| formula | symmetry | system | functional | remark | E_form [eV] |
|---|---|---|---|---|---|
| Mg₅CuZn₄ | P4/mmm | neutral Mg-site vacancy (site 3 of 3), 40-atom cell, from the pure elements | r2SCAN | - | 0.88 |
| Ba₃SSe₂ | P-3m1 | neutral Se-site vacancy, 24-atom cell, from the pure elements | PBEsol | - | 4.33 |
| Sc₂ZrCoCu₂Al₃ | Amm2 | neutral Cu antisite on the Sc site, 36-atom cell, from the pure elements | HSE06 | doubtful: it includes the strain energy of another functional's geometry | 1.78 |
| Pt₅S₄Se₃Te₃ | P3m1 | neutral Se antisite on the Pt site (site 1 of 5), 45-atom cell, from the pure elements | PET-MAD-S 1.6 (machine-learned potential) | doubtful: it includes the strain energy of another functional's geometry | 2.33 |
| La₆PtSe₃S₂ | P-1 | neutral Se-site vacancy (site 2 of 2), 36-atom cell, from the pure elements | PBEsol | - | 4.70 |
| CdZn5S6 | Cm | neutral S vacancy (site 2 of 6), 24-atom cell, from the pure elements | r2SCAN | - | 3.53 |
| Ru₅CoAl₆ | P4/mmm | neutral Ru-site vacancy (site 1 of 3), 24-atom cell, from the pure elements | MS0 | doubtful: it includes the strain energy of another functional's geometry | 1.75 |
| Co₄Ni₃ | P6₃/m | neutral Co-site vacancy (next to 9 Co and 3 Ni), 28-atom cell, Ni-rich | PBEsol | - | 1.99 |
| SnSi₆ | C2/m | neutral Sn-site vacancy, 42-atom cell, Sn-rich | MACE-MPA-0 (machine-learned potential) | - | 1.93 |
| Sn2Si2CGe3 | Cmm2 | neutral Ge vacancy (next to 3 Si and 1 Sn), 32-atom cell, from the pure elements | PBEsol | - | 2.56 |
| TaTi₂SnSe₈ | P3m1 | neutral Se-site vacancy (site 2 of 8), 36-atom cell, from the pure elements | MACE-MPA-0 (machine-learned potential) | doubtful: it includes the strain energy of another functional's geometry | 0.73 |
| HfNb₅C₃N₃ | P3m1 | neutral N-site vacancy (site 1 of 3), 48-atom cell, from the pure elements | PBEsol | - | 3.02 |
| Y2Zn3Ge | Fmmm | neutral Ge vacancy, 36-atom cell, from the pure elements | r2SCAN | - | 2.66 |
| BaRh2B2 | I4/mmm | neutral Rh vacancy, 25-atom cell, from the pure elements | HSE06 | doubtful: it includes the strain energy of another functional's geometry | 4.29 |
| Ge₂Bi₂STe₄ | R3m | neutral Bi antisite on the Ge site (next to 3 S), 36-atom cell, from the pure elements | HSE06 | doubtful: it includes the strain energy of another functional's geometry | -0.08 |
| GaAlAsSb | P1 | neutral Sb antisite on the As site (site 2 of 3), 36-atom cell, from the pure elements | HSE06 | doubtful: it includes the strain energy of another functional's geometry | 0.52 |